| compound | space group | method | result |
|---|---|---|---|
| Ta2V2WRu | #99 | PBEsol+DMFT | max. long-lived d moment (PM state) 0.187 Bohr magnetons; largest equal-time local magnetic moment of any d shell 1.865 Bohr magnetons; quasiparticle mass enhancement 1/Z 1.132 |
| Ba3STe2 | #139 | PBEsol | electron band mass 0.36 m_e |